Calculated properties

| compound | method | remark | adatom hop rate per path along the easy diffusion direction at 25 °C [s⁻¹] | adatom hop rate per path along the easy diffusion direction at 100 °C [s⁻¹] | adatom hop rate per path along the easy diffusion direction at 250 °C [s⁻¹] | adatom hop rate per path along the easy diffusion direction at 400 °C [s⁻¹] |
|---|---|---|---|---|---|---|
| a single Ru adatom on Ni(111) under 1.5% of biaxial compression | transition-state theory on r2SCAN+rVV10 with RPBE's prefactor | not checked against measurements; only a scale, as the barrier is under 3 kT | 1.5e+11 | 2.6e+11 | 4.6e+11 | 6.4e+11 |